## wurtzite AlN (P63mc), Sc on Al's site next to Zr on Al's site
HSE06 hybrid DFT results
binding energy (positive if they attract) (Sc_Al(0) + Zr_Al(+1) → Sc_Al–Zr_Al(+1)): 0.01 eV
binding energy (positive if they attract) (Sc_Al(0) + Zr_Al(0) → Sc_Al–Zr_Al(0)): 0.26 eV
binding energy (positive if they attract) (Sc_Al(0) + Zr_Al(-1) → Sc_Al–Zr_Al(-1)): 0.69 eV

## BiSbS3 (No. 62), (103) surface plane, outermost layer S, subsurface S, S, BiSb (out of BiSbS) and BiSbS, from the bulk band edges
r²SCAN+rVV10 results
electron affinity: 4.1 eV